When CaTiCu2Ge (space group I-4m2) is calculated with HISS, the frequency of the lowest Γ-point optical mode (negative values denote imaginary frequencies) is 112.2 cm-1.

When Mo2N (space group R-3m) (at 8 GPa) is calculated with HISS (remark: without LO-TO splitting), the highest phonon wavenumber at q = 0 (without LO–TO splitting) is 710 cm-1.

We ran LDA on TiNiIrSn (space group No. 119) (using the TiIrRhSn cell parameters) and found that its magnetic moment per atom is 0.0 μ_B/atom.

We ran GFN1-xTB (tight binding) on ordered Sn0.625Si0.375 (space group No. 8) (remark: without LO-TO splitting) and found that its highest phonon wavenumber at q = 0 (without LO–TO splitting) is 358 cm-1.

We ran r²SCAN on CsTiO6I (space group No. 149) and found that its cell parameter a is 5.185 Å, its unit-cell edge length c is 6.774 Å, its crystal density is 4.249 g/cm3, its average nearest-neighbor distance ⟨dNN⟩ is 2.029 Å, its shortest center-to-vertex distance in the Ti coordination polyhedron is 1.973 Å and its longest Ti–neighbour distance in the first coordination sphere is 1.973 Å.

We ran r²SCAN on In4AlSb5 (space group Imm2) and found that its harmonic mean of the directional hole effective masses is 0.069 m_e.

We ran MS-B86bl on PtSe (space group R3m) and found that its DOS within ~0.2 eV of EF is 0.468 states/eV per atom.

When AuPS2 (space group Pm) (+2% biaxial strain in the (100) plane, other dimensions held) is calculated with vdW-DF2 (remark: without LO-TO splitting), the highest phonon wavenumber at q = 0 (without LO–TO splitting) is 514 cm-1.

When PdGeS4 (space group No. 10) (P = 4 GPa) is calculated with rVV10 (remark: doubtful: it relaxed to a cell whose proportions differ from the given one's by over 8%), the frequency of the lowest Γ-point optical mode (negative values denote imaginary frequencies) is 118.8 cm-1.

We ran PBEsol on BaSr4N2S2 (space group C2/m) and found that its formation energy per atom is -1.2 eV/atom.

When Sc4TiC4 (space group No. 87) is calculated with OFR2 (remark: doubtful: it includes the strain energy of another functional's geometry), the formation energy per atom is -0.6 eV/atom.

When BaLaCuO4 (space group No. 107) (+3% equibiaxial strain in (001), other strain components zero) is calculated with MACE-MPA-0 (machine-learned potential), the frequency of the lowest Γ-point optical mode (negative values denote imaginary frequencies) is 60.02 cm-1.